Computed values

compound & symmetry & case & method & remark & result \\
\hline
amorphous In-Ga-Zn oxide (In:Ga:Zn = 2:1:2) & - & In atom (bonded to 6 O at 2.06 to 2.53 Å), defect-free, quenched sample 5 & LAK on r2SCAN geometries & such values missed their lab check, which had only other elements; a learned potential made the glass & ¹¹⁵In NQCC (C_Q) -194 MHz \\
α-cristobalite SiO$_2$(101) surface with 4.9 single silanol groups/nm² & - & reaction O-Si(SiCl3)Cl(OH)* + H2O → O-Si(SiCl3)(OH)2* + HCl (co-reactant's ligand exchange; following O-H* + Si2Cl6 → O-Si(SiCl3)Cl2* + HCl and then O-Si(SiCl3)Cl2* + H2O → O-Si(SiCl3)Cl(OH)* + HCl; the grafted Si is bonded to one O of the surface; SiCl3 = trichlorosilyl), A$_{cell}$ = 1.63 nm² & r2SCAN+rVV10 & so low a frequency is only rough & imaginary wavenumber of the transition state (lower limit) 98 cm⁻¹ \\
I-substituted H/4H-SiC(0001) (one H atop each outermost Si, 3.1 H per nm² replaced) & - & reaction H(surface) + HI(g) → I(surface) + H2(g), 0.98 nm² slab cell & HSE06//r2SCAN+rVV10 & r2SCAN+rVV10 missed its lab check on metals; on the hexagonally stacked one of this polytype's two terraces & mean energy change of the reaction on going from zero to this coverage -0.54 eV; mean reaction energy between 1.0 nm⁻² and this coverage -0.53 eV \\
amorphous In-Ga-Zn oxide (In:Ga:Zn = 5:1:6) & - & H atom (neighbours Zn at 1.65 Å (which has 3 O), In at 1.88 Å (5 O); nearest O at 2.44 and 2.66 Å) at an O vacancy with one H 2.7 Å away (charge 0; as H on metal; the missing O was bonded to 1 In and 3 Zn; the metals nearest to the vacant site are Zn at 1.9 Å, Zn at 2.0 Å, In at 2.2 Å, Zn at 2.2 Å and Zn at 3.1 Å) & LAK on r2SCAN geometries & a learned potential made the glass; it may ionize in a larger cell; this form is never the stable one in HSE06 & atomic s spin population ρ$_s$ in the PAW sphere 0.006 electrons \\
heterostructure of SiO$_2$ on 4H-SiC with (11-20) substrate orientation & - & Si atom (bonded to 2 O at 1.65 to 1.66 Å, 1 C at 1.89 Å and 1 Si at 2.33 Å; 1.6 Å from the defect's centre; 0.7 Å into the amorphous SiO2 from the interface) at an O vacancy (charge 0; 2.0 Å into the amorphous SiO2 from the interface) in a stack & r2SCAN ΔSCF on HSE06 geometries & atoms' shifts narrowly missed their lab check; one small model of the interface; the frozen core made Si's shifts 12% too large in test molecules; includes this model's interface dipole & Si 2p XPS peak shift toward higher binding energy relative to the mean line inside defect-free 4H-SiC 0.83 eV \\
bare, distorted (100) surface of cubic TaN & - & C atom (bonded to 2 H, O and C; one of 4 alike) of intact adsorbed Si(OEt)4, coverage = 0.65/nm2 & RPBE ΔSCF on r2SCAN+rVV10 geometries & its lab check passed, but had no case like this; the thin slab distorts; the surface is metastable, as it has a lower form; the slab is probably too thin, so it may be 0.4 eV off; the hole is probably overscreened in this small cell & C 1s core-level binding energy (CLBE, Fermi-level reference, aligned to one measured peak) 287.33 eV \\
HF-dosed β-Si$_3$N$_4$(10-10) with 4.5 nm⁻² NH$_2$ and 4.5 nm⁻² NH, at HF coverage 0.8 nm⁻² & - & reaction HF(g) → HF(surface, split or whole), 1.32 nm² slab cell & HSE06//r2SCAN+rVV10 & not checked against measurements & mean energy change of the reaction on going from zero to this coverage -1.40 eV \\
α-Al$_2$O$_3$ & R-3c & iridium substituting for aluminum (Ir$_{\mathrm{Al}}$), charge -2, spin 1, about C3 symmetry, nucleus: Ir with 6 O at 2.13 to 2.32 Å, part of the defect and with the most spin & DD-PBE0 on HSE06 geometries & this charge is never the stable one & integrated spin magnetization in the atom's Voronoi volume 1.562 electrons \\
bare Co(0001) surface & - & ordered monolayer of the phosphonic acid C18H39O3P (R-PO(OH)2 → RPO3* + H2, R = octadecyl), 4.76 × 10¹⁴ molecules/cm², 1 per cell & rev-vdW-DF2 & this kind of calculation missed its lab check & monolayer thickness d between the uppermost atoms of the uncoated substrate and of the molecules, neglecting H 21.4 Å \\
amorphous mixed oxide of indium, gallium and zinc in the atomic proportions 3:1:1 & - & O atom (bonded to 3 In and 1 Ga; 2.88 Å from the defect) at an O vacancy holding one H (charge -1; as H on metal; the missing O was bonded to 2 In and 2 Zn; nearest metals Zn at 1.9 Å, In at 2.2 Å, In at 2.3 Å, Zn at 2.3 Å and Zn at 3.0 Å) & r2SCAN meta-GGA & not checked against measurements; a learned potential made the glass; it may ionize in a larger cell; metals trap two of the electrons, and in HSE06 such forms are almost never as stable as charge +1; without the cell's charged background, about 0.2 eV higher per unit of positive charge; with the core hole its sign may differ & initial-state O 1s core-level binding energy shift relative to the O average in the defect-free film 0.15 eV; initial-state O 1s core-level binding energy shift relative to the same atom in the defect-free structure 0.01 eV \\
a free-standing (110) film of 4 cation layers cut from rutile (P42/mnm) SnO2 & - & 2×1 cell, with 2 × (O added as a peroxide) on each face per 43 Å² cell & r2SCAN+rVV10 & not checked against measurements & average cation Bader charge in cation layer 1 from the surface (averaged over both surfaces) 2.51 e; average cation Bader charge in cation layer 2 from the surface (averaged over both surfaces) 2.60 e \\
Y/P-codoped HfO$_2$ in the antipolar Pbca phase, 6.25 cation% Y and 6.25 cation% P & - & fully relaxed Hf$_{28}$Y$_2$P$_2$O$_{64}$ supercell, one special quasi-random structure & r2SCAN+rVV10 & not checked against measurements & calculated band gap E$_g$ (counting any defect levels) 4.35 eV \\